Task: estimate the r2SCAN meta-GGA result for CsNdCuTe3 [R3m].
Answer: width of the transparency window above the lowest plasmon 0.18 eV, photon-energy span of the hyperbolic band 0.14 eV, CIELAB chroma 11, lightness L* 55, redness (a*) -3 and b* color value (+ yellow, − blue) -11